First-principles data

Calculations on an ordered monolayer of the sulfonic acid C6H6O3S (R-SO3H → RSO3* + H*, R = phenyl, H* on a surface anion) on uncoated wurtzite-phase ZnO (10-10) (coverage 3.98 molecules nm⁻², 2 per surface cell) with rev-vdW-DF2 yield a mean molecule–substrate bond count of 1.5 per molecule and a mean bonding distance between oxygen in the molecule and zinc in the surface of 1.97 Å.
Calculations on an ordered monolayer of the aminosilane C10H17NSi (O-H* + R-SiMe2(NMe2) → O-SiMe2R* + HNMe2, R = phenyl) on α-quartz SiO2(10-10) with 7.6 vicinal silanols per nm² (coverage 2.55 molecules nm⁻², 2 per surface cell) with rev-vdW-DF2 yield a mean molecule–substrate bond count of 1 per molecule and a mean bonding distance between silicon in the molecule and oxygen in the surface of 1.71 Å.
With rev-vdW-DF2, we obtain for an ordered monolayer of the phosphonic acid C6H2F5O3P (R-PO(OH)2 → RPO3H* + H*, R = pentafluorophenyl, H* on a surface anion) on bare α-Al2O3(0001) (3.41 molecules per nm², 2 per cell) (remark: protons moved, so the layer isn't quite the equation's product; includes a rearrangement of the surface) a mean molecule–substrate bond count of 2 per molecule and a mean bonding distance between oxygen in the molecule and aluminum in the surface of 1.80 Å.
Calculations on an ordered monolayer of the carboxylic acid C13H10O2 (R-COOH → RCOO* + H*, R = biphenyl-4-yl, H* on a surface anion) on bare monoclinic ZrO2(-111) (4.51 molecules per nm², 2 per cell) with rev-vdW-DF2 yield a mean molecule–substrate bond count of 1.5 per molecule and a mean bonding distance between oxygen in the molecule and zirconium in the surface of 2.23 Å.